DFT results

HISS gives La substituting for Si near the a-La2O3/a-SiO2 interface (site in the amorphous SiO2 film, 0.6 Å off interface 1, CN = 4 (O)) (remark: one site in one model; shallow levels aren't counted) a stable charge q between the valence and conduction band edges of a-La2O3 of -1 e.